First-principles data

compound; space group; functional; calculated minimum direct energy gap [eV]
monoclinic Cd2SnRb2Te4; C2/m, no. 12; r2SCAN+SOC; 1.380